| compound | space group | method | shear modulus [GPa] | Young's modulus [GPa] |
|---|---|---|---|---|
| SrAs₂O₆ | No. 162 | r²SCAN | 66 | 168 |
| VPt4 | Cmmm | r²SCAN | 101 | 267 |
| Al4SiO8 | P21 | r²SCAN | 89 | 228 |
| Ba₃Mn₂RuO₉ | No. 12 | r2SCAN+U | 57 | 144 |